Calculations on RuNi3Cu4 (space group Cmm2) (+3.38% shear strain between [010] and [100]) with CHGNet 0.3.0 (machine-learned potential) yield an energy relative to the unstrained structure of 3.521 meV/atom and a shear stress of 2.816 GPa.

Calculations on Mn2FeCoC4 (space group I-4) (-3.6% uniaxial strain along [001]) with MACE-MPA-0 (machine-learned potential) yield an energy relative to the unstrained structure of 2.512 meV/atom and a uniaxial stress (tension positive) of -2.047 GPa.